formula; case; method; remark; kinetic energy of the reflected He [eV]; share of its energy that the reflected He keeps [%]; exit angle of the reflected He (from the normal) [degrees]; scattering angle of the reflected He (from its incident direction) [degrees]
bare (100) face of W; one impact of a neutral 15 eV He atom, incident along the normal, on a line that passes 1.86 Å from W at the top and 1.99 Å from W at the top, slab at 0 K; r2SCAN molecular dynamics; "not checked against measurements; one trajectory, not a mean"; 11.31; 75.4; 37; 143